{"formula": "N on O's site near the interface of amorphous HfO2 on amorphous InGaZn4O7", "case": "2.8 Å into the amorphous HfO2 from interface 2, at a site bonded to 3 Hf + 1 Zn", "xc": "HISS", "remark": "one site in one model; includes a wider rearrangement of the stack; not converged with the cell's size; the same calculation in HSE06 missed its lab check", "defect level (+5/+2) above EV of a-InGaZn4O7 [eV]": 2.33, "defect level (+2/+1) above EV of a-InGaZn4O7 [eV]": 2.58, "defect level (+1/-1) above EV of a-InGaZn4O7 [eV]": 2.61}
{"formula": "N_O near the a-Al2O3/a-InGaZn4O7 interface", "case": "6.4 Å into the amorphous InGaZn4O7 from interface 1", "xc": "r²SCAN", "remark": "one site in one model; the glass itself may hold the carrier; a nearby site is lower; a lower state of another sort isn't counted; includes a wider rearrangement of the stack; the same calculation in HSE06 missed its lab check", "defect level (+5/+3) above EV of a-InGaZn4O7 [eV]": 0.27, "defect level (+5/+2) above EV of a-InGaZn4O7 [eV]": 0.32}